Relaxed structures from a DFT study of Si on Al's site next to Y on Al's site in AlN (P63mc)

They can include metastable forms and reference structures, such as a clean host or a free molecule. Learned potentials proposed many of the starting structures, and made any amorphous part.

A periodic cell (Al148N150SiY, charge +1), relaxed in HSE06:
300
Lattice="15.5237 0 0 -7.7618 13.4439 0 0 0 14.9044" pbc="T T T"
Al 6.21 1.796 0.04
Al 10.87 4.484 0
Al -1.553 9.852 0.002
Al 3.108 12.545 0.001
N -0.008 1.795 1.89
N 3.079 1.804 1.87
N 9.335 1.795 1.887
N 12.424 1.794 1.891
N -1.556 4.482 1.896
N 1.544 4.485 1.897
N 4.631 4.503 1.867
N 7.785 4.503 1.868
N 10.867 4.482 1.901
N -3.104 7.172 1.898
N -0.004 7.169 1.895
N 3.095 7.178 1.891
N 6.209 7.173 1.895
N 9.321 7.177 1.89
N -4.656 9.853 1.891
N -1.55 9.86 1.91
N 1.551 9.855 1.901
N 4.656 9.859 1.895
N 7.763 9.86 1.895
N -6.207 12.547 1.899
N -3.099 12.518 1.885
N 0.008 12.517 1.857
N 3.098 12.541 1.91
N 6.208 12.547 1.897
N 6.22 1.791 2.008
Al 7.826 0.842 2.422
Al 4.589 0.864 2.439
Al 6.207 3.675 2.434
Al 1.536 0.898 2.478
Al 10.887 0.896 2.477
Al 13.972 0.896 2.48
Al -0.005 3.585 2.481
Al 3.098 3.59 2.473
Al 9.312 3.588 2.471
Al 12.42 3.585 2.48
Al -1.555 6.272 2.48
Al 1.549 6.275 2.48
Al 4.648 6.291 2.477
Al 7.77 6.292 2.477
Al 10.866 6.277 2.48
Al -3.108 8.961 2.48
Al 0.001 8.953 2.48
Al 3.107 8.962 2.479
Al 6.211 8.966 2.481
Al 9.315 8.964 2.479
Al -4.663 11.637 2.478
Al 1.55 11.638 2.46
Al 4.661 11.646 2.48
Al 7.761 11.65 2.481
Al -1.538 11.652 2.454
N 7.998 0.651 4.324
N 4.433 0.774 4.298
N 6.203 3.869 4.289
N 1.496 0.89 4.375
N 10.92 0.884 4.375
N 13.968 0.892 4.377
N -0.006 3.587 4.381
N 3.11 3.585 4.38
N 9.286 3.557 4.381
N 12.413 3.584 4.381
N -1.556 6.274 4.378
N 1.547 6.277 4.381
N 4.628 6.339 4.375
N 7.787 6.333 4.375
N 10.867 6.274 4.381
N -3.092 8.977 4.382
N -0.001 8.956 4.381
N 3.095 8.983 4.379
N 6.208 8.976 4.378
N 9.318 8.969 4.378
N -4.665 11.609 4.378
N 1.495 11.638 4.412
N 4.646 11.646 4.379
N 7.757 11.648 4.379
N -1.445 11.712 4.41
Y 6.215 1.811 4.876
Al -0.023 1.795 4.971
Al 3.025 1.781 4.964
Al 9.399 1.762 4.97
Al 12.443 1.796 4.971
Al -1.557 4.484 4.966
Al 1.547 4.483 4.965
Al 10.861 4.478 4.964
Al 4.627 4.567 4.962
Al 7.776 4.565 4.964
Al -3.102 7.17 4.966
Al -0.007 7.159 4.968
Al 3.086 7.194 4.971
Al 6.208 7.188 4.962
Al 9.328 7.192 4.972
Al -4.662 9.842 4.975
Al -1.536 9.846 4.973
Al 1.546 9.822 4.982
Al 4.658 9.858 4.969
Al 7.763 9.86 4.966
Al -6.216 12.542 4.961
Al -3.152 12.515 4.972
Si 0.063 12.495 4.964
Al 6.208 12.546 4.964
Al 3.12 12.551 4.97
N 0.01 12.543 6.75
N -0.005 1.794 6.868
N 3.102 1.79 6.866
N 9.313 1.783 6.861
N 12.419 1.792 6.867
N -1.556 4.482 6.864
N 1.552 4.481 6.864
N 4.657 4.486 6.865
N 7.757 4.485 6.865
N 10.86 4.477 6.861
N -3.105 7.171 6.862
N -0.004 7.169 6.864
N 3.098 7.175 6.868
N 6.208 7.172 6.863
N 9.317 7.174 6.869
N -4.655 9.857 6.869
N -1.549 9.863 6.861
N 1.549 9.854 6.869
N 4.654 9.859 6.865
N 7.763 9.859 6.864
N -6.206 12.548 6.862
N -3.101 12.549 6.862
N 3.101 12.547 6.861
N 6.208 12.548 6.862
N 6.209 1.792 7.068
Al -1.562 11.645 7.445
Al 7.762 11.651 7.449
Al 1.545 0.896 7.457
Al 4.632 0.89 7.512
Al 7.781 0.898 7.502
Al 10.876 0.896 7.462
Al 13.971 0.895 7.456
Al -0.003 3.586 7.452
Al 3.104 3.586 7.455
Al 6.206 3.615 7.513
Al 9.309 3.587 7.454
Al 12.417 3.586 7.452
Al -1.555 6.271 7.453
Al 1.55 6.272 7.454
Al 4.654 6.282 7.456
Al 7.762 6.282 7.457
Al 10.866 6.273 7.451
Al -3.107 8.959 7.454
Al -0.002 8.953 7.459
Al 3.109 8.96 7.46
Al 6.211 8.964 7.451
Al 9.313 8.964 7.457
Al -4.663 11.647 7.457
Al 1.571 11.637 7.45
Al 4.663 11.649 7.453
N -0.002 3.586 9.348
N 12.417 3.585 9.348
N -1.554 6.274 9.348
N 1.55 6.275 9.349
N 10.867 6.273 9.347
N -3.102 8.964 9.348
N -0.001 8.962 9.349
N 6.209 8.965 9.348
N -1.54 11.66 9.337
N 1.543 11.654 9.337
N 4.654 11.652 9.347
N 7.762 11.652 9.346
N 1.549 0.896 9.353
N 4.637 0.885 9.392
N 7.782 0.872 9.377
N 10.868 0.895 9.352
N 13.969 0.895 9.351
N 3.106 3.584 9.356
N 6.209 3.606 9.394
N 9.309 3.58 9.353
N 4.654 6.277 9.353
N 7.763 6.276 9.353
N 3.103 8.966 9.352
N 9.315 8.964 9.351
N -4.654 11.65 9.352
Al -0.003 1.794 9.936
Al 6.208 1.792 9.925
Al 12.422 1.794 9.938
Al -1.554 4.482 9.936
Al 1.549 4.482 9.935
Al 10.866 4.482 9.936
Al -3.105 7.169 9.937
Al -0.002 7.167 9.938
Al 3.101 7.172 9.937
Al 6.209 7.173 9.937
Al 9.316 7.172 9.936
Al -4.657 9.857 9.938
Al -1.551 9.858 9.934
Al 1.551 9.856 9.936
Al 4.658 9.859 9.937
Al 7.761 9.86 9.936
Al -6.211 12.547 9.937
Al 3.106 12.547 9.936
Al 6.21 12.547 9.936
Al 3.094 1.794 9.958
Al 9.323 1.791 9.955
Al 4.65 4.49 9.957
Al 7.766 4.49 9.958
Al -3.107 12.541 9.954
Al 0.004 12.539 9.97
N -0.002 1.793 11.832
N 6.212 1.791 11.836
N 9.315 1.791 11.849
N 12.418 1.792 11.834
N -1.554 4.482 11.832
N 1.548 4.483 11.83
N 10.867 4.482 11.831
N -3.105 7.171 11.833
N -0.002 7.171 11.834
N 3.101 7.172 11.833
N 6.209 7.173 11.831
N 9.316 7.171 11.832
N -4.656 9.858 11.833
N -1.552 9.859 11.829
N 1.551 9.86 11.83
N 4.656 9.86 11.833
N 7.761 9.86 11.832
N -6.21 12.546 11.832
N -3.102 12.544 11.848
N 3.103 12.545 11.831
N 6.208 12.547 11.833
N 3.103 1.792 11.852
N 4.654 4.484 11.851
N 7.764 4.483 11.852
N 0.001 12.544 11.857
Al 1.546 0.894 12.42
Al 4.662 0.899 12.429
Al 7.758 0.901 12.432
Al 10.871 0.893 12.422
Al 13.971 0.896 12.418
Al -0.003 3.586 12.418
Al 3.097 3.589 12.421
Al 6.209 3.581 12.427
Al 9.32 3.588 12.423
Al 12.419 3.586 12.419
Al -1.554 6.273 12.42
Al 1.55 6.274 12.418
Al 4.656 6.281 12.419
Al 7.762 6.282 12.419
Al 10.867 6.274 12.419
Al -3.105 8.961 12.419
Al -0.001 8.962 12.419
Al 3.105 8.963 12.418
Al 6.21 8.965 12.419
Al 9.314 8.963 12.417
Al -4.662 11.649 12.421
Al -1.555 11.643 12.426
Al 1.56 11.646 12.424
Al 4.658 11.651 12.42
Al 7.761 11.651 12.42
N 1.545 0.892 14.314
N 4.664 0.898 14.344
N 7.757 0.9 14.343
N 10.871 0.89 14.319
N 13.97 0.894 14.314
N -0.003 3.586 14.315
N 3.096 3.59 14.311
N 6.209 3.579 14.34
N 9.321 3.586 14.315
N 12.418 3.585 14.317
N -1.554 6.274 14.318
N 1.55 6.275 14.316
N 4.656 6.284 14.312
N 7.762 6.283 14.312
N 10.867 6.274 14.317
N -3.103 8.962 14.319
N -0.001 8.963 14.32
N 3.104 8.965 14.315
N 6.209 8.966 14.316
N 9.314 8.965 14.313
N -4.661 11.65 14.316
N -1.553 11.642 14.316
N 1.561 11.646 14.317
N 4.657 11.652 14.32
N 7.761 11.651 14.318
Al -0.004 1.794 14.899
Al 3.09 1.8 14.886
Al 9.327 1.798 14.892
Al 12.424 1.794 14.898
Al -1.554 4.481 14.902
Al 1.546 4.484 14.903
Al 4.643 4.492 14.884
Al 7.772 4.493 14.885
Al -3.106 7.169 14.903
Al -0.002 7.167 14.901
Al 3.101 7.172 14.899
Al 6.209 7.174 14.901
Al 9.316 7.174 14.899
Al -4.659 9.856 14.899
Al 1.554 9.853 14.901
Al 4.658 9.858 14.9
Al 7.762 9.859 14.901
Al -6.212 12.547 14.903
Al -3.107 12.535 14.892
Al 0.003 12.533 14.872
Al 6.21 12.548 14.902

A periodic cell (Al148N150SiY, net moment 1 μB), relaxed in HSE06:
300
Lattice="15.5237 0 0 -7.7618 13.4439 0 0 0 14.9044" pbc="T T T"
Al 6.213 1.79 0.001
Al 9.315 1.792 0.001
Al 12.418 1.795 0.003
Al 1.556 4.481 0.031
Al 6.214 7.172 -0.001
Al -1.552 9.858 0.005
Al 1.547 9.857 0.008
Al -6.21 12.544 -0.001
Al -3.103 12.543 -0.001
Al 0 12.546 0.003
Al 3.104 12.548 0.003
N -0.026 7.184 1.836
N -0.002 1.759 1.855
N 3.112 1.762 1.869
N 6.214 1.789 1.898
N 9.316 1.792 1.899
N 12.421 1.8 1.904
N -1.575 4.504 1.865
N 4.687 4.489 1.867
N 7.773 4.483 1.892
N 10.866 4.485 1.894
N -3.122 7.18 1.883
N 3.137 7.192 1.857
N 6.215 7.173 1.898
N 9.312 7.172 1.896
N -1.549 9.849 1.909
N 1.538 9.846 1.917
N -4.662 9.86 1.894
N 4.662 9.865 1.89
N 7.76 9.859 1.895
N -6.21 12.541 1.897
N -3.1 12.533 1.895
N 0 12.543 1.9
N 3.101 12.545 1.903
N 6.207 12.542 1.891
N 1.558 4.491 1.983
Al -0.061 3.543 2.425
Al -1.562 6.295 2.438
Al 1.552 6.363 2.394
Al 1.553 0.893 2.473
Al 4.666 0.881 2.483
Al 7.767 0.893 2.486
Al 10.868 0.898 2.487
Al 13.968 0.887 2.482
Al 3.172 3.546 2.451
Al 6.227 3.583 2.482
Al 9.32 3.586 2.484
Al 12.419 3.597 2.498
Al 4.661 6.272 2.468
Al 7.764 6.273 2.482
Al 10.862 6.275 2.479
Al -0.012 8.935 2.504
Al -3.114 8.966 2.482
Al 3.115 8.974 2.481
Al 6.209 8.965 2.481
Al 9.311 8.964 2.48
Al -4.658 11.65 2.483
Al -1.549 11.642 2.487
Al 1.548 11.646 2.489
Al 4.658 11.653 2.483
Al 7.76 11.651 2.482
N 1.527 6.647 4.246
N -0.224 3.422 4.262
N 3.34 3.448 4.298
N 4.698 0.838 4.379
N 13.939 0.848 4.377
N 1.557 0.896 4.379
N 7.774 0.885 4.383
N 10.867 0.896 4.384
N 6.275 3.578 4.378
N 9.329 3.586 4.382
N 12.409 3.62 4.395
N 4.638 6.268 4.376
N 7.761 6.275 4.382
N 10.866 6.283 4.38
N -1.536 6.371 4.351
N -0.041 8.853 4.442
N -3.126 8.979 4.381
N 3.135 9.027 4.377
N 6.209 8.962 4.382
N 9.309 8.964 4.379
N -4.659 11.65 4.382
N -1.537 11.619 4.385
N 1.541 11.63 4.386
N 7.76 11.648 4.383
N 4.655 11.655 4.38
Y 1.508 4.533 4.887
Al -0.045 1.733 4.957
Al 3.159 1.74 4.961
Al 6.223 1.783 4.963
Al 9.319 1.793 4.967
Al 12.423 1.809 4.962
Al -1.526 4.521 4.989
Al 4.727 4.454 4.962
Al 7.791 4.483 4.972
Al 10.866 4.49 4.974
Si -0.002 7.074 5.005
Al -3.126 7.201 4.962
Al 6.206 7.168 4.964
Al 9.31 7.175 4.967
Al 3.134 7.263 4.953
Al -1.569 9.838 4.983
Al 1.543 9.834 4.97
Al -4.672 9.865 4.97
Al 4.674 9.883 4.974
Al 7.761 9.857 4.967
Al -6.21 12.547 4.967
Al -3.09 12.514 4.971
Al 0 12.54 4.971
Al 3.101 12.544 4.964
Al 6.2 12.531 4.973
N -0.01 7.21 6.814
N -0.004 1.796 6.864
N 3.113 1.786 6.868
N 6.212 1.791 6.865
N 9.315 1.794 6.867
N 12.418 1.795 6.865
N -1.567 4.484 6.896
N 4.664 4.476 6.867
N 7.767 4.484 6.869
N 10.86 4.487 6.872
N -3.105 7.175 6.86
N 3.089 7.17 6.854
N 6.201 7.169 6.863
N 9.311 7.173 6.865
N -4.664 9.86 6.868
N -1.565 9.867 6.875
N 1.55 9.861 6.867
N 4.657 9.861 6.871
N 7.758 9.859 6.865
N -6.212 12.55 6.867
N -3.105 12.541 6.869
N -0.002 12.547 6.868
N 3.104 12.547 6.863
N 6.207 12.544 6.871
N 1.566 4.469 7.104
Al 10.867 0.897 7.448
Al 4.649 6.268 7.449
Al 1.552 0.902 7.452
Al 4.662 0.89 7.455
Al 7.764 0.896 7.452
Al 13.968 0.896 7.454
Al -0.02 3.579 7.51
Al 3.133 3.565 7.511
Al 6.218 3.583 7.455
Al 9.314 3.585 7.456
Al 12.407 3.585 7.458
Al -1.56 6.273 7.454
Al 1.543 6.284 7.499
Al 7.759 6.275 7.45
Al 10.863 6.277 7.452
Al -3.114 8.967 7.457
Al -0.009 8.996 7.456
Al 3.103 8.967 7.456
Al 6.208 8.962 7.452
Al 9.309 8.964 7.453
Al -4.661 11.653 7.454
Al -1.555 11.657 7.458
Al 1.554 11.656 7.45
Al 4.655 11.654 7.457
Al 7.76 11.652 7.452
N 10.865 0.896 9.347
N -1.547 6.284 9.35
N 7.76 6.275 9.348
N 10.865 6.277 9.349
N 6.208 8.963 9.348
N 9.311 8.964 9.35
N 1.552 11.653 9.348
N 7.76 11.651 9.349
N 1.552 0.899 9.355
N 4.661 0.891 9.353
N 7.763 0.895 9.35
N 13.969 0.894 9.353
N -0.024 3.572 9.397
N 3.132 3.57 9.399
N 6.215 3.585 9.353
N 9.313 3.584 9.352
N 12.41 3.586 9.358
N 1.542 6.307 9.382
N 4.65 6.273 9.351
N -3.109 8.966 9.351
N -0.004 8.968 9.35
N 3.105 8.966 9.351
N -4.658 11.652 9.35
N -1.552 11.653 9.353
N 4.654 11.652 9.352
Al 6.212 1.791 9.937
Al 9.315 1.792 9.936
Al 12.416 1.792 9.936
Al -1.564 4.483 9.948
Al 1.553 4.481 9.908
Al 7.764 4.482 9.936
Al 10.862 4.483 9.936
Al -3.109 7.175 9.934
Al 6.208 7.171 9.932
Al 9.311 7.172 9.935
Al -4.662 9.861 9.937
Al -1.558 9.864 9.937
Al 1.552 9.864 9.935
Al 4.658 9.861 9.935
Al 7.76 9.859 9.936
Al -6.211 12.548 9.934
Al -3.105 12.546 9.938
Al 0.001 12.549 9.938
Al 3.103 12.55 9.937
Al 6.208 12.546 9.935
Al -0.005 1.784 9.955
Al 3.111 1.782 9.955
Al 4.669 4.481 9.954
Al -0.007 7.185 9.962
Al 3.106 7.179 9.951
N -0.002 1.789 11.85
N 3.107 1.787 11.849
N 6.212 1.79 11.833
N 9.315 1.792 11.834
N 12.415 1.791 11.832
N -1.558 4.485 11.844
N 1.553 4.484 11.825
N 4.663 4.483 11.848
N 7.764 4.483 11.832
N 10.863 4.484 11.832
N -3.11 7.174 11.829
N 3.107 7.174 11.846
N 6.212 7.173 11.828
N 9.312 7.172 11.831
N -4.66 9.86 11.833
N -1.555 9.861 11.831
N 1.552 9.863 11.83
N 4.657 9.86 11.832
N 7.76 9.859 11.832
N -6.211 12.544 11.829
N -3.104 12.545 11.835
N 0.001 12.547 11.836
N 3.102 12.548 11.835
N 6.208 12.546 11.831
N -0.003 7.176 11.852
Al 1.553 0.889 12.419
Al 4.663 0.892 12.422
Al 7.764 0.895 12.422
Al 10.866 0.896 12.423
Al 13.965 0.893 12.419
Al 0.004 3.59 12.418
Al 3.101 3.587 12.419
Al 6.216 3.582 12.42
Al 9.314 3.585 12.419
Al 12.413 3.583 12.416
Al -1.563 6.278 12.416
Al 1.554 6.268 12.421
Al 4.664 6.277 12.417
Al 7.762 6.275 12.418
Al 10.862 6.275 12.416
Al -3.107 8.966 12.418
Al -0.001 8.974 12.418
Al 3.103 8.971 12.419
Al 6.209 8.963 12.417
Al 9.312 8.963 12.419
Al -4.659 11.651 12.419
Al -1.552 11.651 12.422
Al 1.552 11.652 12.425
Al 4.656 11.653 12.419
Al 7.761 11.651 12.418
N 1.555 0.886 14.307
N 4.666 0.89 14.314
N 7.765 0.893 14.319
N 10.866 0.895 14.321
N 13.962 0.893 14.311
N 0.005 3.59 14.33
N 3.102 3.587 14.329
N 6.219 3.579 14.313
N 9.316 3.583 14.315
N 12.413 3.582 14.309
N -1.566 6.28 14.302
N 1.556 6.27 14.329
N 4.668 6.277 14.305
N 7.762 6.274 14.315
N 10.861 6.274 14.312
N -3.105 8.968 14.315
N -0.001 8.974 14.307
N 3.102 8.974 14.313
N 6.209 8.963 14.315
N 9.313 8.963 14.316
N -1.551 11.648 14.32
N 1.552 11.649 14.324
N -4.657 11.651 14.316
N 4.655 11.653 14.315
N 7.761 11.651 14.315
Al -0.001 1.778 14.879
Al 3.108 1.779 14.887
Al -1.565 4.488 14.882
Al 4.67 4.484 14.885
Al 7.766 4.481 14.901
Al 10.866 4.481 14.902
Al -3.116 7.176 14.893
Al -0.013 7.179 14.863
Al 3.121 7.18 14.876
Al 9.312 7.171 14.902
Al -4.66 9.86 14.902
Al 4.658 9.863 14.9
Al 7.76 9.86 14.902
Al 6.208 12.547 14.901

A periodic cell (Al148N150SiY, charge -1), relaxed in HSE06:
300
Lattice="15.5237 0 0 -7.7618 13.4439 0 0 0 14.9044" pbc="T T T"
Al 6.216 1.789 0.004
Al 9.317 1.792 0.007
Al 12.42 1.799 0.01
Al 1.557 4.481 0.027
Al 7.769 4.481 0.001
Al 10.87 4.482 0.004
Al 6.212 7.172 0.001
Al 9.312 7.171 0
Al -4.658 9.861 -0.001
Al -1.548 9.854 0.01
Al 1.545 9.854 0.013
Al 4.655 9.861 -0.001
Al 7.76 9.86 0
Al -6.21 12.544 0.001
Al -3.1 12.541 0.002
Al 0.001 12.544 0.007
Al 3.104 12.547 0.008
Al 6.207 12.547 -0.001
N 0.001 1.753 1.846
N -0.024 7.182 1.828
N 3.141 7.19 1.847
N 3.115 1.758 1.865
N 6.218 1.788 1.9
N 9.32 1.794 1.902
N 12.425 1.807 1.909
N -1.569 4.509 1.854
N 4.694 4.49 1.863
N 7.778 4.483 1.895
N 10.874 4.487 1.899
N -3.138 7.19 1.86
N 6.215 7.173 1.898
N 9.308 7.175 1.895
N -1.549 9.846 1.905
N 1.541 9.844 1.912
N -4.665 9.863 1.893
N 4.66 9.864 1.891
N 7.759 9.86 1.896
N -6.21 12.541 1.897
N -3.097 12.532 1.896
N 0.002 12.542 1.902
N 3.103 12.547 1.905
N 6.207 12.542 1.892
N 1.563 4.484 1.966
Al -0.057 3.542 2.42
Al 3.176 3.546 2.448
Al -1.574 6.31 2.428
Al 1.553 6.36 2.401
Al 1.554 0.895 2.473
Al 4.669 0.88 2.486
Al 7.771 0.89 2.49
Al 10.875 0.901 2.494
Al 13.971 0.89 2.486
Al 6.229 3.583 2.486
Al 9.329 3.588 2.49
Al 12.437 3.609 2.521
Al 4.659 6.272 2.47
Al 7.763 6.274 2.485
Al 10.862 6.281 2.482
Al -0.01 8.924 2.549
Al -3.112 8.967 2.486
Al 3.109 8.969 2.487
Al 6.207 8.965 2.484
Al 9.311 8.966 2.483
Al -1.546 11.634 2.493
Al 1.55 11.639 2.496
Al -4.656 11.651 2.485
Al 4.657 11.651 2.487
Al 7.759 11.652 2.485
N -0.218 3.385 4.241
N 1.558 6.634 4.229
N 3.371 3.434 4.284
N -1.631 6.414 4.297
N 4.705 0.834 4.38
N 13.938 0.839 4.38
N 1.564 0.891 4.38
N 7.781 0.886 4.386
N 10.876 0.903 4.389
N 6.287 3.578 4.381
N 9.341 3.589 4.387
N 12.44 3.635 4.412
N 4.647 6.268 4.377
N 7.759 6.277 4.384
N 10.847 6.29 4.382
N -0.031 8.887 4.437
N -3.14 9 4.382
N 3.14 9.028 4.38
N 6.209 8.964 4.384
N 9.304 8.968 4.382
N -1.54 11.626 4.388
N 1.551 11.637 4.39
N 7.76 11.648 4.385
N -4.662 11.656 4.384
N 4.657 11.653 4.382
Y 1.503 4.504 4.901
Al 3.125 7.257 4.949
Al -0.045 1.724 4.955
Al 3.168 1.739 4.957
Al 6.228 1.782 4.962
Al 9.327 1.796 4.969
Al 12.436 1.828 4.964
Al 4.733 4.454 4.958
Al 7.801 4.485 4.973
Al 10.89 4.496 4.976
Al -1.429 4.592 5.012
Al -3.147 7.222 4.961
Al 6.204 7.169 4.965
Al 9.304 7.178 4.969
Al -1.545 9.821 4.973
Al 1.519 9.815 4.963
Al -4.675 9.874 4.973
Al 4.668 9.882 4.976
Al 7.758 9.859 4.969
Al -6.209 12.548 4.969
Al -3.087 12.511 4.972
Al 0.004 12.534 4.968
Al 3.103 12.546 4.966
Al 6.198 12.528 4.976
Si -0.02 6.758 5.082
N -0.004 1.794 6.866
N 3.116 1.783 6.867
N 6.214 1.791 6.867
N 9.315 1.795 6.869
N 12.416 1.791 6.871
N -1.584 4.473 6.938
N 4.667 4.474 6.867
N 7.767 4.485 6.872
N 10.855 4.489 6.877
N -3.113 7.177 6.866
N -0.023 7.214 6.871
N 3.085 7.165 6.856
N 6.199 7.169 6.866
N 9.306 7.176 6.869
N -4.67 9.864 6.872
N -1.573 9.873 6.877
N 1.554 9.865 6.871
N 4.657 9.86 6.875
N 7.756 9.859 6.868
N -3.107 12.542 6.871
N -0.001 12.548 6.869
N 3.106 12.548 6.866
N 6.207 12.543 6.875
N -6.214 12.55 6.87
N 1.573 4.455 7.13
Al 10.868 0.895 7.448
Al 4.642 6.267 7.446
Al -0.012 8.996 7.438
Al 1.554 11.653 7.446
Al 1.552 0.905 7.451
Al 4.664 0.889 7.454
Al 7.766 0.895 7.451
Al 13.967 0.897 7.454
Al -0.027 3.584 7.515
Al 3.138 3.56 7.517
Al 6.219 3.583 7.454
Al 9.314 3.586 7.456
Al 12.4 3.581 7.463
Al -1.565 6.269 7.472
Al 1.528 6.277 7.499
Al 7.756 6.275 7.452
Al 10.861 6.278 7.453
Al -3.113 8.969 7.454
Al 3.097 8.963 7.45
Al 6.205 8.961 7.453
Al 9.307 8.965 7.455
Al -4.661 11.655 7.454
Al -1.555 11.655 7.453
Al 4.653 11.652 7.458
Al 7.759 11.652 7.454
N 10.864 0.894 9.35
N 7.758 6.274 9.349
N -0.006 8.974 9.349
N 1.552 11.655 9.347
N 1.553 0.899 9.356
N 4.662 0.89 9.354
N 7.764 0.896 9.351
N 13.967 0.892 9.355
N -0.026 3.568 9.405
N 3.139 3.565 9.405
N 6.216 3.584 9.354
N 9.31 3.583 9.354
N 12.4 3.58 9.368
N -1.557 6.283 9.369
N 1.543 6.304 9.389
N 4.65 6.272 9.352
N 10.86 6.277 9.352
N -3.113 8.968 9.352
N 3.105 8.965 9.35
N 6.207 8.963 9.35
N 9.309 8.965 9.352
N -4.659 11.653 9.352
N -1.552 11.656 9.352
N 4.653 11.652 9.354
N 7.76 11.65 9.352
Al 6.213 1.79 9.936
Al 9.315 1.791 9.937
Al 12.413 1.79 9.939
Al -1.569 4.48 9.945
Al 1.554 4.478 9.9
Al 7.764 4.482 9.937
Al 10.858 4.482 9.938
Al -3.114 7.177 9.937
Al 3.104 7.178 9.948
Al 6.206 7.17 9.931
Al 9.309 7.172 9.935
Al -4.663 9.862 9.936
Al -1.557 9.864 9.931
Al 1.549 9.863 9.929
Al 4.655 9.86 9.934
Al 7.758 9.859 9.937
Al -6.212 12.548 9.934
Al -3.104 12.545 9.937
Al 0.001 12.548 9.936
Al 3.101 12.549 9.938
Al 6.206 12.546 9.936
Al -0.006 1.783 9.955
Al 3.112 1.78 9.957
Al 4.671 4.48 9.955
Al -0.009 7.188 9.952
N 3.109 1.784 11.85
N 6.214 1.79 11.833
N 9.315 1.792 11.836
N 12.415 1.789 11.834
N -1.56 4.483 11.843
N 1.555 4.481 11.821
N 4.666 4.482 11.848
N 7.764 4.482 11.834
N 10.86 4.484 11.833
N -3.116 7.177 11.831
N -0.004 7.177 11.845
N 3.108 7.174 11.843
N 6.212 7.173 11.827
N 9.309 7.173 11.831
N -4.663 9.861 11.832
N -1.557 9.863 11.826
N 1.552 9.864 11.825
N 4.657 9.86 11.831
N 7.759 9.859 11.833
N -6.211 12.543 11.829
N -3.104 12.544 11.834
N 0.001 12.547 11.836
N 3.102 12.548 11.836
N 6.207 12.545 11.833
N -0.002 1.785 11.85
Al 1.553 0.888 12.418
Al 4.665 0.891 12.423
Al 7.765 0.894 12.424
Al 10.866 0.895 12.427
Al 13.963 0.893 12.42
Al 0.004 3.59 12.413
Al 3.102 3.587 12.417
Al 6.217 3.581 12.422
Al 9.315 3.584 12.423
Al 12.412 3.583 12.416
Al -1.563 6.279 12.409
Al 1.552 6.267 12.413
Al 4.663 6.277 12.415
Al 7.76 6.275 12.419
Al 10.859 6.274 12.416
Al -3.107 8.969 12.415
Al -0.002 8.973 12.412
Al 3.101 8.97 12.417
Al 6.207 8.963 12.418
Al 9.311 8.964 12.419
Al -1.551 11.649 12.423
Al -4.658 11.652 12.42
Al 1.552 11.65 12.425
Al 4.655 11.652 12.42
Al 7.76 11.651 12.419
N 1.557 0.885 14.303
N 4.669 0.889 14.314
N 7.767 0.892 14.321
N 10.868 0.896 14.325
N 13.961 0.892 14.31
N 0.006 3.588 14.322
N 3.106 3.585 14.325
N 6.222 3.578 14.313
N 9.318 3.583 14.319
N 12.413 3.582 14.307
N -1.567 6.282 14.294
N 1.556 6.268 14.318
N 4.669 6.276 14.301
N 7.761 6.274 14.315
N 10.856 6.272 14.308
N -3.106 8.973 14.308
N -0.001 8.975 14.298
N 3.101 8.974 14.308
N 6.208 8.963 14.315
N 9.312 8.964 14.316
N -1.549 11.647 14.319
N 1.553 11.648 14.324
N -4.657 11.652 14.315
N 4.655 11.652 14.316
N 7.76 11.651 14.315
Al 0 1.778 14.875
Al 3.109 1.778 14.886
Al -1.563 4.491 14.879
Al 4.672 4.484 14.884
Al -3.119 7.179 14.883
Al -0.012 7.181 14.864
Al 3.119 7.178 14.873
